With r²SCAN+rVV10, we obtain for Te2I (P4/nmm) a computed band gap of the free-standing monolayer of 0.00 eV.
Calculations on ilmenite TiSnO3 with vdW-DF-cx yield a computed band gap of the free-standing monolayer of 2.29 eV.
Calculations on GaAlS3 (P-3m1) with r²SCAN+D4 yield a computed band gap of the free-standing monolayer of 2.48 eV.